Simulation summary

Crystal  Symmetry  Case  Functional  Remark  Work function [eV]  measured
C  R-3m  sheet, 2 layers  SCAN  doubtful  4.3  C (graphene): work function = 4.56 eV (monolayer, one layer, transferred onto Al2O3/Al foil, KPFM)
Au2InGa2  P63/mmc  (0001) surface, 13.2 Å film  r²SCAN  -  4.2  -
B20 CoSi  P213  (001) surface, 8.9 Å film  PW91  -  4.6  CoSi (P213): work function = 4.87 eV (polycrystal)
(11-20) theta-tantalum(III) nitride surface  -  5.9 Å thick  r²SCAN  -  4.5  TaN (phase not stated): work function = 4.3 eV (film, approximate, gate metal)
TlPb  -  (11-20) slab, film thickness ~10 Å, {110}-oriented with respect to the parent cubic axes  PBEsol  -  3.8  -
Nb2CN  R-3m  (11-20) surface, 6.3 Å film  PBE  -  3.8  -
B20 RuGe  P213  (001) surface, 12.2 Å film  rev-vdW-DF2  -  4.9  -
(0 1 0) orthorhombic ordered W0.5Mo0.5 surface  Cmmm, #65  9.0 Å thick  PBE+rVV10L  -  4.9  -
NiSb2  Pnnm  (010) surface, 9.6 Å film  PBE  -  4.5  -
copper (Cu)  -  (1 1 0) surface plane, 6.2 Å thick  LDA  -  4.7  work function = 4.5 eV (single crystal, (110) face, angle-resolved photoemission)
metallic rhodium (Rh)  -  (110) slab, ≈13 Å thick, Rh → Ru substitution at the outermost Rh sites  PBE  -  4.5  -
(10-10) trigonal ordered W0.5Mo0.5C surface  P-3m1, #164  10.1 Å thick  PBEsol  -  4.8  -